Simulation summary

the reaction Ta((CH3)3CN)(NH)* → Ta((CH3)3CNH)N* on N-terminated ε-TaN(10-11) | rev-vdW-DF2 (remark: this method missed its lab check) | activation energy (E_a) relative to the adsorbed reactant state: 1.91 eV
adsorbed SiCl4 on amorphous SiO2 at an OH coverage of 4.1 groups per nm², molecular adsorption, coverage 0.69 nm⁻² | RPA+rSE@PBEsol//r2SCAN+rVV10 (remark: not checked against measurements; one small patch, and a learned potential made the glass; the surface is metastable, as it has a lower form) | adsorption energy E_ads (negative = exothermic): -0.56 eV
ScCuSi (#62), cell setting with b < a < c | r2SCAN meta-GGA | lattice parameter a: 6.551 Å | lattice constant b: 3.976 Å | unit-cell edge length c: 7.155 Å
dissociation step *CC(C)O → *CCO + *C on the (10-15) facet of Ru | rev-vdW-DF2 (remark: this method missed its lab check) | activation energy (E_a) relative to the adsorbed reactant state: 0.81 eV
adsorbed layer of H atoms on Co/Si-terminated CoSi2(110), surface cell area 1.21 nm² | RPBE//rev-vdW-DF2 (remark: not checked against measurements) | average formation energy per adsorbate at a coverage of 17.3 nm⁻², relative to gas-phase H2: -0.11 eV | average formation energy per adsorbate at a coverage of 19.8 nm⁻², relative to gas-phase H2: -0.03 eV
carborundum (#186), 4H phase, sheared along [0001] on (10-10), remaining stresses zero | r2SCAN meta-GGA | shear stress (true) at 1.4% applied shear strain: 2.42 GPa | shear stress (true) at 3.5% applied shear strain: 6.04 GPa | shear stress (true) at 7% applied shear strain: 12.0 GPa | shear stress (true) at 10.5% applied shear strain: 17.7 GPa | shear stress (true) at 14% applied shear strain: 23.2 GPa | shear stress (true) at 17.5% applied shear strain: 28.1 GPa
H-covered 2×2 GaP(001) surface, reaction Al(CH3)3(g) + H* → Al(CH3)2* + CH4(g) (exchange with a surface group; the molecule's C atom bonds to the surface group's H atom, and the rest of the molecule stays on the surface) at a surface P atom, 1 H/dimer, cell area 1.18 nm² | ωB97M-V//r2SCAN+rVV10 (remark: not checked against measurements) | E_ads before reaction (negative = bound): -1.06 eV | reaction energy from separated reactants to separated products: -0.83 eV | energy of the adsorbed products relative to the separated reactants, before desorption: -1.11 eV | E_des of the gaseous product: 0.28 eV
Mo(N(CH3)2)4 adsorbed on Mo(110) precovered with 9.1 C per nm², surface cell area 1.75 nm² | rev-vdW-DF2 (remark: the surface itself rearranges; the layer rearranges into a lower form than its reference; it may split as it lands; the layer has a lower arrangement that the search missed; may include a further rebuilding of the surface) | shortest molybdenum-molybdenum bond from adsorbate to surface: 2.67 Å | smallest bond length between N of the adsorbate and Mo of the surface: 2.11 Å | longest Mo-N bond length in the adsorbate: 2.13 Å | longest C-N bond length in the adsorbate: 1.48 Å | adsorbate Mo–C bond length: 2.62 Å